Si2Cl6 adsorbed on bare Si0.5Ge0.5(100), with buckled dimers (p(2×2)), coverage 0.82 per nm², intact; r2SCAN+rVV10 (remark: this method missed its lab check; one random arrangement of the alloy; at best metastable, as a reacted form is lower in r2SCAN+rVV10); adsorption energy, defined as E(adsorbate/surface) − E(surface) − E(free adsorbate) -0.74 eV
TaN (P6̄2m, No. 189), point defect Cᵢ, C on the N site with the host atom pushed off it, p(CH₄) = p(H₂) = 1 bar, assuming no compound formation; RPBE on rescaled r2SCAN geometries (remark: not checked against measurements; the lowest interstitial has a host atom off its site, which may take a high barrier to reach; in the undisturbed crystal it would dissolve less, bind to vacancies much more strongly and perhaps move faster); log₁₀ ceq (dissolved C atoms per host atom, T = 100 °C) -34.0; log₁₀ ceq (dissolved C atoms per host atom, T = 400 °C) -16.3; log₁₀ ceq (dissolved C atoms per host atom, T = 800 °C) -7.9
hydroxylated m-HfO₂(1̄11) slab with 2.3 singly coordinated and 2.3 bridge-bonded OH groups per nm² of surface, F atom (bonded to S; 2.6 Å above the adsorbate-free surface's top heavy atom) of intact adsorbed SF4, surface coverage 0.76 nm⁻²; r2SCAN ΔSCF on r2SCAN+rVV10 geometries (remark: its lab check passed, but had no case like this; partly dissociated, with a bond stretched by over 18%; at best metastable, as a reacted form is lower); BE(F 1s) relative to E_vac of the surface prior to adsorption (single-line experimental calibration) 692.43 eV
N on O's site near the interface of amorphous HfO2 on amorphous InGaZn4O7, 0.2 Å into the amorphous InGaZn4O7 from interface 2, at a site bonded to 2 Hf + 1 Zn; HSE06 hybrid DFT (remark: one site in one model; one charge is only metastable; the glass itself may hold the carrier; includes a wider rearrangement of the stack; not converged with the cell's size; this method missed its lab check; includes rebonding); ε_vert(+2→+3) − E_VBM(a-InGaZn₄O₇) 0.33 eV; lattice relaxation energy following the vertical +2 → +3 transition 2.45 eV; configuration coordinate displacement ΔQ for the +3/+2 transition 18.6 amu^½ Å
wurtzite AlN (P6₃mc, No. 186), Ti_{Al}–Li_{Al}, charge +1, spin 1, about C1 symmetry, nucleus: Al with 4 N at 1.87 to 1.89 Å, 1.89 Å from the atom with the most spin; DD-PBE0 on HSE06 geometries (remark: the ground state is unsure; the isotropic part lacks core polarization); ²⁷Al Fermi contact coupling A_iso -14.5 MHz; ²⁷Al dipolar hyperfine coupling b (A∥ = a_iso + 2b) 0.77 MHz
bare (110)-oriented RuO₂ surface, ordered monolayer of the phosphonic acid C6H7O3P (R-PO(OH)2 → RPO3H* + H*, R = phenyl, H* on a surface anion); optB88-vdW on rev-vdW-DF2 geometries (remark: not checked against measurements; r2SCAN+rVV10's magnetism here may be an artefact; a small difference, which magnifies errors; at one density or more, not every molecule is bonded to the surface; at one density or more, protons moved, so the layer isn't quite the equation's product; at one density or more, without spin, though the layer may be magnetic); differential reaction energy per molecule from 3.40 to 5.10 molecules/nm² (negative = favorable) -1.2 eV
ceria (CeO₂), Cu-for-Ce substitution; HSE06 hybrid DFT (remark: this charge state isn't settled); shortest Cu–O bond length, q = +1 1.95 Å; Cu dopant offset from the lattice site at q = +1 1.04 Å; shortest Cu–O bond length, q = -1 1.83 Å; Cu dopant offset from the lattice site at q = -1 1.17 Å; shortest Cu–O bond length, q = -2 1.95 Å; Cu dopant offset from the lattice site at q = -2 1.06 Å
amorphous SiO2 with 1.4 free OH per nm², etch step (*O)2SiF2 + H2O(g) → (*O)SiF2(OH) + *OH (H2O breaking the Si-O back bond; once the site has reacted with 1 HF), at the Si that starts bonded to F at 1.58, F at 1.58, O at 1.59 and O at 1.61 Å, whose 1.61 Å bond breaks, 1.45 nm² cell; r2SCAN+rVV10 (remark: one patch of a glass that a learned potential made; one site of one small amorphous model; the surface is metastable, as it has a lower form); length of the newly formed Si–O bond in the product 1.61 Å; length of the newly formed O–H bond in the product 0.97 Å
β-Ga₂O₃ (C2/m, No. 12), S_{O}–Fe_{Ga}, charge +2, spin 5/2, on the O site with 3 Ga at a mean 1.91 Å and the Ga site with 6 O at a mean 2.00 Å, about C1 symmetry, nucleus: S with 1 O at 1.67 Å, 2 Ga at 2.25 to 2.37 Å and 1 Fe at 2.63 Å, part of the defect, 2.63 Å from the atom with the most spin; HSE06 hybrid DFT; CQ(³³S) -55.0 MHz; asymmetry parameter of the electric-field-gradient (EFG) tensor 0.23; spin density integrated over the atom's Voronoi cell 0.051 electrons; Ns↑ − Ns↓ in the atom's PAW sphere 0.012 electrons; l = 1 component of the spin population in the atom's PAW sphere 0.032 electrons; d contribution to the site's PAW-sphere spin magnetisation -0.001 electrons
the reaction Co(acac)2* + O* → Co(acac)* + CH3C(O)2CHC(CH3)O* on Co(0001), acac: acetylacetonate; rev-vdW-DF2 (remark: this method puts whole depositions too far uphill); ΔrE for separately adsorbed species 1.01 eV
wurtzite Al₀.₆₇Sc₀.₃₃N(0001) capacitor with short-circuited Mo(110) electrodes, 8 cation planes thick, ordered alloy with zigzag chains of the rarer cation, bcc Mo strained to fit the film, abrupt single-domain model, with Hf in place of all the outermost cations at its top interface, polarized away from the top interface; LDA on r2SCAN+rVV10 geometries (remark: not checked against measurements); Ez in the film (+z along the out-of-plane polarization) 2.3 MV/cm
diamond cubic Si, Liᵢ–Au_{Si}, charge -1, spin 1/2, about C1 symmetry, nucleus: Au with 4 Si at 2.35 to 2.44 Å and 1 Li at 2.44 Å, part of the defect, 2.44 Å from the atom with the most spin; HSE06 hybrid DFT (remark: transition-metal guests' couplings missed their lab check; the orbital term is left out, and may be large); A_iso(¹⁹⁷Au) -21.5 MHz; ¹⁹⁷Au anisotropic hyperfine coupling b (A∥ = a + 2b) 18.2 MHz
amorphous ternary oxide containing indium and zinc in a mole ratio of 5 to 1, 13 O atoms (those within 4 Å of the defect) at an O vacancy (charge 0; the missing O was bonded to 2 In and 2 Zn; nearest metals In at 1.6 Å, Zn at 1.9 Å, In at 2.2 Å, Zn at 2.7 Å and In at 3.8 Å); r2SCAN meta-GGA (remark: not checked against measurements; a learned potential made the glass; it may ionize in a larger cell); average defect-induced change in the initial-state O 1s binding energy of the same atoms 0.15 eV
reaction Rh(acac)(cod)* → Rh(CH3C(O)CHC(CH2)O)(cod)* + H* on Rh(111) precovered with 5.1 O per nm², 1.57 nm² cell, acac: acetylacetonate, cod: 1,5-cyclooctadiene; harmonic transition-state theory on r2SCAN+rVV10//rev-vdW-DF2 (remark: the same calculation in rev-vdW-DF2 missed its lab check on clean surfaces' barriers; the slab's lower magnetic state isn't used; may be too fast, as any rise to the separated fragments isn't counted); log10 of the forward rate constant in s⁻¹ at 200 °C 7.6; log10 of the forward rate constant in s⁻¹ at 300 °C 8.5; log10 of the forward rate constant in s⁻¹ at 400 °C 9.2
Si dangling bond (backed by two Si and one Ge) with N in place of the Si near the interface of SiO2 on Si0.5Ge0.5(001) strained to Si, within Si₀.₅Ge₀.₅, 0.8 Å from interface no. 2; HSE06 hybrid DFT (remark: one site in one model); net spin moment of the cell at charge -2 0.00 Bohr magnetons; nearest-neighbour distance of the N atom (N–Si), q = -2 1.675 Å; intrinsic atomic orbital (IAO) partial charge of N in charge state -2 -1.09 e
amorphous ternary oxide containing gallium and zinc in a mole ratio of 1 to 1, Ga atom (bonded to 4 O; 3.54 Å from the defect) at interstitial H (charge +1; as a hydroxyl; nearest metals Ga at 2.4 Å, Zn at 2.4 Å, Ga at 3.0 Å, Zn at 3.1 Å and Zn at 3.5 Å); HSE06 on r2SCAN geometries (remark: such values missed their lab check; a learned potential made the glass); ⁷¹Ga quadrupole coupling constant (C_Q) 21.8 MHz
Nb₄N₃ (I4/mmm, No. 139), point defect Clᵢ, ground-state configuration, Cl adjacent to 6 Nb and 12 N; r2SCAN meta-GGA; minimum Cl-Nb distance 2.51 Å; minimum Cl-N distance 3.05 Å; d(Cl–nearest ideal Nb site) 2.07 Å
bare Mo(110), F atom (bonded to Si, and to Mo of the surface) of intact adsorbed SiF2, coverage 0.89 per nm²; RPBE ΔSCF on r2SCAN+rVV10 geometries (remark: not checked against measurements); F 1s BE shift (after adding the work function of the surface without adsorbates, reference: F attached to Si in SiF₂ vapor) -3.40 eV
RhAl (Pm3̄m, No. 221), Sb diffusion via vacancies, substituting for Al, as a complex with a vacant Al site; optB86b-vdW on r2SCAN geometries (remark: not checked against measurements; an upper bound; activation energies built on it missed their lab check); migration barrier in all three dimensions 2.08 eV; maximum saddle-point energy of the dopant-moving jumps, with the lowest dopant–vacancy pair as zero 2.03 eV
cubic GaAs, Hᵢ–As_{Ga}, N↑ − N↓ equivalent to 0 μB at q = +1 and 1 μB at q = 0, higher-lying local minimum at q = +1; HISS (remark: one charge is never the lowest (negative U); such values missed their lab check); photoluminescence linewidth at 0 K for recombination of a conduction-band electron with the defect in charge state +1 0.14 eV; 0 K emission peak width (FWHM) for capture of a VBM hole by the 0 charge state 0.13 eV
β-ZrF₄(100) slab, reaction Zr(DME)* + 4 F* → Zr vacancy + ZrF4(DME)(g) (DME = 1,2-dimethoxyethane) at a top Zr atom (originally bonded to 6 F), surface area of 1.54 nm² per cell; ωB97M-V//r2SCAN+rVV10 (remark: not checked against measurements); etch product desorption energy 3.95 eV
V₂N (P3̄1m, No. 162), Fᵢ diffusion, F adjacent to 6 V and 2 N at the highest saddle for diffusion parallel to the (001) plane; r2SCAN meta-GGA; minimum F-V distance 2.00 Å; minimum F-N distance 2.38 Å; d(F–nearest ideal V site) 1.68 Å; jump length λ of the fluorine atom 1.05 Å
β-Si₃N₄ (P6₃/m, No. 176), point defect C_{Si}, N↑ − N↓ equivalent to 0 μB at q = -2 and 1 μB at q = -3; HISS (remark: one charge is never the lowest (negative U); one vibration describes it poorly; from an extrapolated curve; such values missed their lab check); Huang–Rhys S of the final charge state -3 after a vertical transition at the geometry of charge state -2 58
O-vacancy defect near the interface of an amorphous HfO₂ film on amorphous SiO₂, 0.6 Å into the amorphous HfO2 from interface 2, total charge 0, reaction: the O vacancy + H2 → 2 H on its cations; HISS (remark: one path at one site in one model; not checked against measurements); initial-state energy, EIS, with the lone neutral site and H₂ in the gas phase as the energy zero 0.96 eV; TS energy referenced to the separated reactants, neutral site and gas-phase H₂ 1.51 eV; final-state energy relative to the isolated neutral site and gas-phase H₂ -0.91 eV
4H-SiC (P6₃mc, No. 186), Si_{C}–Mg_{Si}, 4H polytype, charge -1, spin 1/2, on the quasi-cubic site of C and the quasi-cubic site of Si, about C3v symmetry, nucleus: C with 4 Si at 1.88 to 1.89 Å, 4.26 Å from the atom with the most spin, mean of 3 alike; r2SCAN on HSE06 geometries; spin density integrated over the atom's Voronoi cell 0.001 electrons
bare Al(111), band of the skeletal bend at N bonded to two Al and two C (mixed with the symmetric Al-N stretch of N bonded to two Al and two C; one mode per cell) at the reacting site after the step SiMe3* → SiMe2* + Me* (earlier: SiMe3(NMe2) dissociates at its bond to NMe2), 1.1 nm² cell; r2SCAN+rVV10 (remark: not checked against measurements; the product may have lower forms); absolute IR intensity A per cell (E-field perpendicular to the surface) 2.6 km/mol
α-Al2O3 (R-3c), Bi on Al's site, charge -1, spin 1/2, about C3 symmetry, nucleus: Al with 6 O at 1.80 to 1.99 Å, 3.92 Å from the atom with the most spin, mean of 3 alike; DD-PBE0 on HSE06 geometries (remark: the isotropic part lacks core polarization); ²⁷Al Fermi contact coupling A_iso 3.86 MHz; ²⁷Al dipolar hyperfine coupling b (A∥ = a_iso + 2b) 0.50 MHz
amorphous In-Ga-Zn oxide (In:Ga:Zn = 2:1:3), O atom (bonded to 1 Ga and 4 Zn at 1.85 to 2.41 Å), defect-free, quenched sample 4; r2SCAN with semicore states (remark: such values missed their lab check; a learned potential made the glass); ¹⁷O quadrupole coupling C_Q (eQV_zz/h) -1.56 MHz
Ge–O bond cleavage in Ge(OH)₃-OGe(OH)₃ (a cluster model of GeO₂) by HF in aqueous solution, explicit solvation +1 H₂O, etchant 1 mol·L⁻¹, associative alternative to the lowest path located; ωB97M-V/SMD//B3LYP-D4 (remark: this method missed its lab check); Gibbs free energy barrier at 25 °C (largest rise from the reactants or any preceding minimum) 40.3 kJ/mol
bare (0001)-oriented ruthenium surface, surface Ru atom (bonded to 9 Ru, and to 2 C and 2 Co of the adsorbate; 0.2 Å above the adsorbate-free surface's top heavy atom) beside intact adsorbed dicobalt hexacarbonyl tert-butylacetylene, surface coverage 0.63 nm⁻²; RPBE ΔSCF on r2SCAN+rVV10 geometries (remark: its lab check passed, but had no case like this; partly dissociated, with a bond stretched by over 18%); EB(Ru 3d5/2) (EF = 0, calibrated to one experimental line) 279.87 eV; Ru 3d5/2 chemical shift referenced to the substrate's own Ru 3d5/2 line -0.13 eV
W(110) surface, no adsorbates or surface termination groups, reaction Co(C5H5)(CO)* → Co(C5H5)* + CO* (further dissociation; following CoCp(CO)2 → Co(C5H5)(CO)* + CO*; the grafted Co is bonded to four W of the surface), A = 1.13 nm² per surface cell; transition-state theory on rev-vdW-DF2//r2SCAN+rVV10 (remark: not checked against measurements; its electronic state is in doubt); base-10 logarithm of the barrier-crossing rate constant in s⁻¹ at 100 °C 7.0; base-10 logarithm of the barrier-crossing rate constant in s⁻¹ at 200 °C 8.3; base-10 logarithm of the barrier-crossing rate constant in s⁻¹ at 300 °C 9.2; base-10 logarithm of the barrier-crossing rate constant in s⁻¹ at 400 °C 9.8
Hf₀.₅Zr₀.₅O₂:Y,F (antipolar Pbca, Y = 12.5% of cations, F = 6.25% of anions), zero external stress, random alloy modelled by one Hf₁₄Zr₁₄Y₄O₆₀F₄ SQS; DFT-LDA (remark: not checked against measurements); smallest pseudocubic lattice constant 5.010 Å; median of the three pseudocubic lattice parameters 5.069 Å; longest pseudocubic lattice parameter 5.218 Å